According to r2SCAN-D4/SMD//B3LYP-D4, the NH2O⁻-induced splitting of the Si–N bond of the water-solvated silicon nitride cluster Si(NH2)3-N(SiH3)2 (with 3 extra explicit water molecules and 1 M etchant, via an associative route) (remark: this method missed its lab check; no saddle was found, so a constrained structure stands in for it) has a first transition-state free energy referenced to the reactants at infinite separation (silicon–oxygen bond formation, 25 °C) of 39.9 kJ mol⁻¹.

According to HSE06-D3(BJ)//r2SCAN+rVV10, the reaction Ga(HCOO)2* + F* + HCOOH(g) → Ga(HCOO)3* + HF(g) at a top Ga atom (originally bonded to 5 F) on amorphous GaF3 (1.39 nm² cell) (remark: not checked against measurements; one site of one small amorphous model) has a reaction energy for uptake of the ligand of 0.05 eV.

According to r²SCAN, hcp Ti, (11-21)[1-100] symmetric tilt GB (loaded normal to the GB at 0 K, lateral dimensions fixed, 36-site bicrystal, minimum width 5.1 Å, GB spacing 13 Å, 520 eV cutoff, strain relative to the clean bicrystal length, tension positive) (remark: a lower structure of the boundary may exist; the cell's two boundaries interact) has a normal stress σ at a strain of 30% of 18.0 GPa and a normal stress σ at a strain of 33% of 18.5 GPa.

At the ωB97M-V/SMD//B3LYP-D4 level, aqueous-phase Si–N bond scission in the SiCN cluster model Si(CH2SiH3)(OH)2-NHSiH3 by HF in the presence of HCl (associative route in 1 M pre-associated etchant with 3 extra explicit solvent waters) (remark: this method missed its lab check; ωB97M-V's Si-N barriers are far below those from measured etch rates) shows an overall free-energy barrier ΔG‡ (25 °C, largest climb from the reactants or any earlier minimum) of 22.6 kJ mol⁻¹ and a log10(k_Eyring/s⁻¹) per bond at 25 °C with 1 mol/L pre-associated etchant of 8.8.

At the transition-state theory with Eckart tunneling on ωB97M-V//ωB97X-D3(BJ) level, the gas-phase transfer of the allyl ligand from CpMo(CO)2(allyl) to SiH2Cl2, yielding CpMo(CO)2H and SiHCl2CH2CHCH2 (remark: not checked against measurements; part of the path wasn't followed, so the barrier may be higher) shows a log10 of the ratio of reaction rate to collision rate at 100 °C in the high-pressure limit of -25.6, a log10 of the ratio of reaction rate to collision rate at 200 °C in the high-pressure limit of -21.5, a log10 of the ratio of reaction rate to collision rate at 300 °C in the high-pressure limit of -18.8 and a log10 of the ratio of reaction rate to collision rate at 400 °C in the high-pressure limit of -16.9.

According to r2SCAN on HSE06 geometries, Fe on Al's site in wurtzite AlN (P63mc) (charge -1, spin 2, about Cs symmetry, nucleus: Al with 4 N at 1.84 to 1.91 Å, 3.1 Å from the atom with the most spin, mean of 2 alike) (remark: the isotropic part lacks core polarization) has a ²⁷Al isotropic hyperfine coupling constant of 3.55 MHz and a ²⁷Al dipolar hyperfine coupling b (A∥ = a_iso + 2b) of 0.63 MHz.

At the r²SCAN level, a Ga atom (bonded to 4 O; 3.24 Å from the defect) at an O vacancy holding two H (charge 0; as two H on metals; the missing O was bonded to 2 Ga and 1 Zn; nearest metals Ga at 1.8 Å, Ga at 2.1 Å, Zn at 2.1 Å, Ga at 3.5 Å and Zn at 3.7 Å) in amorphous GaZnO_x (Ga/Zn = 1/1) (remark: such values missed their lab check; a learned potential made the glass) shows a gallium-71 quadrupolar coupling C_Q of -15.5 MHz and an asymmetry parameter η of the electric field gradient tensor of 0.17.

According to HSE06 ΔSCF on r2SCAN+rVV10 geometries, an N atom (bonded to 2 C and Sn, and to Hf of the surface; one of 2 alike) of intact adsorbed Sn(NMe2)4 on fluorinated monoclinic HfO2(-111) surface (18.3 F/nm²) (coverage 0.76 × 10¹⁴ cm⁻²) (remark: not checked against measurements; the surface is metastable, as it has a lower form; a bond of the surface opens) has a ΔBE(N 1s) relative to N bound to 2 C and Sn in TDMASn vapor of 2.78 eV.